First-principles data

formula & space group & case & method & remark & surface energy [J/m²] \\
\hline
Zn2SiTe4 & I-4 & (110) surface & r2SCAN+rVV10 & - & 0.7 \\
GeI2Cl2 & C2/c & (20-1) surface & r2SCAN+rVV10 & - & 0.1 \\
Zn3Ni2Sc3(0001) surface & P-62m, no. 189 & no spin & DFT-r2SCAN & - & 1.5 \\
Ir3Si & I4/mcm & (112) surface & DFT-r2SCAN & - & 2.7 \\
LiHo3GeS7 & P63 & (10-10) surface & DFT-r2SCAN & - & 0.7 \\
VTiB2(111) surface & Amm2, no. 38 & - & DFT-r2SCAN & - & 3.2 \\
Co4TaTi5(001) surface & P4/mmm, no. 123 & - & DFT-r2SCAN & - & 2.3 \\
Cd5Au2Sr(103) surface & Immm, no. 71 & - & DFT-r2SCAN & - & 0.6 \\
MgCr2O4 & Fd-3m & (310) surface & DFT-PBEsol & may be polar & 1.8 \\
W3O8(310) surface & Cmmm, no. 65 & - & DFT-r2SCAN & - & 0.8 \\
Ga2GeTe(102) surface & I-42d, no. 122 & - & DFT-r2SCAN & - & 0.6 \\
Au2ZrAl & Fm-3m & (211) surface & DFT-r2SCAN & - & 1.3 \\
Fe2LaH6(0001) surface & P6/mmm, no. 191 & - & DFT-r2SCAN & - & 1.4 \\
sodium metathioborate(12-32) surface & R-3c, no. 167 & - & r2SCAN+rVV10 & - & 0.3 \\
Bi5InHg2(111) surface & Cm, no. 8 & - & r2SCAN+rVV10 & - & 0.4 \\
InZnSbTe(01-15) surface & R3m, no. 160 & - & r2SCAN+rVV10 & may be polar & 0.6 \\
BiSc6S4 & Cmcm & (131) surface & DFT-r2SCAN & perhaps lowered by a distortion & 0.8 \\
Mn3Co2O8(001) surface & Pmn2_1, no. 31 & - & DFT-r2SCAN & may be polar & 0.9 \\
Zn2Ge2AsP3(210) surface & C2, no. 5 & - & DFT-r2SCAN & - & 0.9 \\
Ni3Sn4 & C2/m & (20-1) surface, no spin & DFT-PBEsol & - & 1.1 \\
Sr2ScF7 & P21/c & (102) surface & DFT-r2SCAN & - & 0.5 \\
CaPd3O4 & Pm-3n & (110) surface & DFT-r2SCAN & - & 1.8 \\
GaFeBi2O6(20-1) surface & Pc, no. 7 & - & r2SCAN+U & - & 0.9 \\
SnIn2ZnP4(114) surface & I-4, no. 82 & - & DFT-r2SCAN & - & 0.9 \\
Nb2TiC3(01-12) surface & P-3m1, no. 164 & - & DFT-r2SCAN & - & 1.6 \\
Ga6Mn2Zr3(001) surface & Pmmn, no. 59 & - & DFT-r2SCAN & - & 1.6 \\
ordered MgTe0.5Se0.5(113) surface & P-4m2, no. 115 & - & DFT-r2SCAN & - & 0.6 \\
Mg2SnS4 & Pnma & (100) surface & DFT-r2SCAN & - & 0.5 \\
Fe3Co4 & I4/mmm & (110) surface & DFT-r2SCAN & - & 2.7 \\
AgGa2Te3I & Cm & (001) surface & DFT-r2SCAN & may be polar & 0.3 \\
Nb2C & Pnma & (301) surface & DFT-r2SCAN & - & 2.9 \\
CuCaO2(201) surface & P4/mmm, no. 123 & - & DFT-r2SCAN & - & 1.3 \\